{"compound": "Ga2LaLuO6", "space_group": "#155", "method": "MACE-MPA-0 (machine-learned potential)", "remark": "doubtful: the cell and its end members may not have kept one structure", "energy of mixing from LaGaO3 and LuGaO3 in the R-3c structure [meV/atom]": 17.47}